{"formula": "In2AlGaO6", "sg": "R3", "xc": "MS2", "remark": "doubtful: it includes the strain energy of another functional's geometry", "InGaO₃–InAlO₃ mixing energy (R32 endmembers as reference) [meV per atom]": -1.508}